First-principles data

We ran DFT-r2SCAN on ScIrGa₄ (#63) and found that its field gradient Vzz (Ir) is 14.1 ×10²¹ V/m² and its field gradient's asymmetry (Ir) is 0.38.

When Ga₂BiAs (#122) is calculated with r²SCAN+rVV10, the quadrupole coupling size (Bi) is 17.5 MHz, the highest NQR line (Bi) is 2.92 MHz, the field gradient Vzz (As) is 1.14 ×10²¹ V/m², the quadrupole coupling size (As) is 8.57 MHz and the highest NQR line (As) is 4.29 MHz.

When Fe₂CoRh₆ (#69) is calculated with r²SCAN with spin–orbit coupling, the magnetic anisotropy constant is 0.28 MJ/m³ and the magnetic anisotropy energy is 0.071 meV per magnetic atom.

When CaMnP₄O₁₂ (#15) (calculated at 300 K) is calculated with r²SCAN+U, the frequency below which heat is carried in 100 nm grains (90%) is 268 cm-1.

We ran DFT-r2SCAN on BaHgPa₂O₇ (#119) and found that its field gradient Vzz (Hg) is 33.8 ×10²¹ V/m² and its field gradient's asymmetry (Hg) is 0.00.

When CaCu5-type LaCo₅ is calculated with DFT-r2SCAN, the resistivity times mean free path along worst axis is 13.0 ×10⁻¹⁶ Ω m² and the spin polarisation of current is 34 %.

We ran DFT-r2SCAN on Y₅Al (#123) and found that its elastic constant (C66) is 19.3 GPa.

We ran r²SCAN+rVV10 with HSE06 band edges on Pnma Cd2GeAs4(001) on Fm-3m BaS(100) and found that its valence offset (film less substrate) is 1.31 eV and its conduction offset (film less substrate) is -1.02 eV.

When the 193Ir Mössbauer spectrum of V₁₂IrSi₃ (#47) is calculated with DFT-r2SCAN, the quadrupole splitting (Ir) is -0.92 mm/s, the field gradient Vzz (Ir) is -5.38 ×10²¹ V/m² and the field gradient's asymmetry (Ir) is 0.84.

We ran DFT-r2SCAN on the 193Ir Mössbauer spectrum of Y₃Ir₂PdIn₂Sn (#38) and found that its quadrupole splitting (Ir) is 5.64 mm/s, its field gradient Vzz (Ir) is 36.3 ×10²¹ V/m² and its field gradient's asymmetry (Ir) is 0.22.

We ran r²SCAN with spin–orbit coupling on electrons in Ba2MgBiSb (Cmc21) (remark: The undoped crystal's own electrons and holes change the coefficient by 10 μV/K or more up to 10¹⁸ per cm³ at 900 K, and the second set's often at heavier doping and lower temperature too. Those values hang on the gap, and on giving electrons and holes the same relaxation time. r2SCAN usually makes a gap too narrow. HSE06 gives these bands a gap of 0.82 eV) and found that its highest power factor over relaxation time (with a coefficient of at least 100 microvolt per K, 600 K) is 10 ×10¹⁰ W/(m K² s) and its highest power factor over relaxation time (with a coefficient of at least 100 microvolt per K, 900 K) is 20 ×10¹⁰ W/(m K² s).

When Mn₃Co₃Si₂ (#160) is calculated with r²SCAN with spin–orbit coupling, the magnetic anisotropy constant is -0.16 MJ/m³ and the magnetic anisotropy energy is -0.015 meV per magnetic atom.

When a vacancy on the H sublattice (V_H) in Hf(HPO₄)₂·H₂O (#14) (site multiplicity 4, Wyckoff letter e, coordinates 0.33 0.77 0.33) is calculated with DFT-HSE06, the transition level above valence band (0/-1) is 1.51 eV and the transition level below conduction band (0/-1) is 6.16 eV.

When CeDyZn2As2O2 (P4mm) is calculated with DFT-r2SCAN (remark: 4f levels left out), the calculated band gap is 0.1 eV.

We ran DFT-r2SCAN on SmOs₄B₄ (#86) and found that its field gradient Vzz (Os) is 19.2 ×10²¹ V/m², its field gradient's asymmetry (Os) is 0.54, its quadrupole coupling size (Os) is 400 MHz, its highest NQR line (Os) is 209 MHz and its field gradient's asymmetry (B) is 0.43.

We ran DFT-HSE06 on the Ge-vacancy pair (Ge_Ga–V_O) in monoclinic gallium(III) oxide (remark: Ge_Ga–v_O(+3) is lower with its parts further apart) and found that its binding energy (positive if they attract) (Fermi level at the host's own trapped hole's level) is -0.78 eV and its binding energy (positive if they attract) (Fermi level at mid-gap) is -0.78 eV.

We ran DFT-r2SCAN on Rh2IrZn8 (Immm) and found that its field gradient Vzz (Ir) is 11.6 ×10²¹ V/m², its field gradient's asymmetry (Ir) is 0.21, its quadrupole coupling size (Ir) is 228 MHz and its highest NQR line (Ir) is 115 MHz.

When the 197Au Mössbauer spectrum of Y₄AuSeS₂ (#10) is calculated with DFT-r2SCAN, the quadrupole splitting (Au) is 2.64 mm/s, the field gradient Vzz (Au) is 22.4 ×10²¹ V/m² and the field gradient's asymmetry (Au) is 0.84.

When a Ni₃Sn₄ (100)/TaO₂ (100) stack is calculated with r²SCAN+rVV10 (remark: the work of separation and contact potential missed their lab checks), the work of separation is 1.10 J/m² and the contact potential is -0.13 eV.

We ran HSE06 with spin–orbit coupling on tetragonal LaBiOS₂ and found that its undoped conductivity over relaxation time (a, 300 K) is 2.8e-05 ×10¹⁸ per Ω m s.

When Ti5Mn7 (P-3m1) is calculated with DFT-r2SCAN, the energy above hull is 33 meV/atom.

When Mo₂CuAl₅ (#123) is calculated with DFT-r2SCAN, the mean Bader charge (Mo) is -2.43 e and the mean Bader charge (Al) is 1.11 e.

When Zr₂Rh₅Ir (#55) is calculated with DFT-r2SCAN, the quadrupole coupling size (Ir) is 175 MHz and the highest NQR line (Ir) is 87.6 MHz.

When MgCu₂ (#227) is calculated with revPBE, the isotropic shear modulus is 36.2 GPa, the isotropic Young's modulus is 95.1 GPa, the isotropic Poisson's ratio is 0.315, the elastic constant C11 is 123 GPa, the elastic constant C12 is 67.2 GPa and the elastic constant C13 is 67.2 GPa. In experiments on it, the shear modulus is 36 GPa (Voigt average from measured stiffnesses), the C11 is 125 GPa and the C12 is 71.7 GPa.

When Eu₃P₂S₈ (#167) is calculated with r²SCAN+U, the Curie temperature is 1.5 K, the mean field temperature is 2.3 K, the Curie Weiss temperature is 2.3 K, the magnon bandwidth is 0.30 meV, the spin wave stiffness is 0.52 meV Å² and the exchange stiffness is 0.01 pJ/m.

We ran DFT-r2SCAN on Hf3Ni2AuZn3 (P-62m) and found that its field gradient Vzz (Au) is 17.1 ×10²¹ V/m², its field gradient's asymmetry (Au) is 0.00, its quadrupole coupling size (Au) is 227 MHz and its highest NQR line (Au) is 113 MHz.

When Ni on AlGaSb2(001) is calculated with DFT-r2SCAN, the interface energy is 0.52 J/m².

We ran DFT-r2SCAN on NaOsO₂F₂ (#14) and found that its quadrupole coupling size (Os) is 457 MHz and its highest NQR line (Os) is 231 MHz.

We ran DFT-r2SCAN on dysprosium formate (#160) and found that its rms displacement at 298 K (Dy, c) is 0.070 Å, its rms displacement at 298 K (Dy, perpendicular to c) is 0.072 Å, its rms displacement at 298 K (H, c) is 0.113 Å, its rms displacement at 298 K (H, perpendicular to c) is 0.226 Å, its rms displacement at 298 K (C, c) is 0.083 Å and its rms displacement at 298 K (C, perpendicular to c) is 0.106 Å.

We ran DFT-HSE06 on CuPdS4 (P-1) and found that its calculated band gap is 0.0 eV.

We ran r²SCAN with HSE06 band edges on S incorporated on the O sublattice (S_O) in aragonite calcium carbonate (#62) (4c site at fractional coordinates (0.1, 0.25, 0.58), growth optimized for forming this defect) (remark: further charges may be stable) and found that its formation energy with Fermi level at valence band top (charge +1) is 0.23 eV.

When NiIrO₄ (#65) is calculated with DFT-r2SCAN, the Curie Weiss temperature is 82 K and the slowest magnon speed is 18 km/s.